Simulation summary

TiCr5 (C2/m) by r²SCAN → shortest distance from Ti to its first shell of neighbours 2.492 Å, longest distance from Ti to its first shell of neighbours 2.851 Å